{"formula": "Na₃Ti₂VTe₆", "sg": "C2/m, No. 12", "xc": "r²SCAN+rVV10", "conduction-band effective mass along a [m0]": 1.0, "electron effective mass along b [m0]": 1.6}
{"formula": "RbSrSb", "sg": "Pnma, No. 62", "xc": "r²SCAN+rVV10", "conduction-band effective mass along a [m0]": 0.21, "electron effective mass along b [m0]": 0.24, "electron mass parallel to the c-axis [m0]": 0.25}
{"formula": "Ba₂LaTaO₆", "sg": "P2₁/c, No. 14", "xc": "r²SCAN", "electron effective mass along b [m0]": 0.53, "effective mass mn* for electrons 3° away from the a axis [m0]": 0.61, "me* (3° from c*) [m0]": 10}
{"formula": "BiCuF₆", "sg": "C2/m, No. 12", "xc": "r²SCAN+rVV10", "electron effective mass m* along a direction tilted 2° from the reciprocal axis a* [m0]": 7.4, "effective mass of electrons at an angle of 2° to the crystallographic c axis [m0]": 11, "electron effective mass along b [m0]": 14}